Calculated properties

Crystal; Space group; System; Theory; Surface energy [J/m2]
tetragonal MoCu4; #139; (110) facet, 5.4 Å thick layer; r²SCAN; 2.20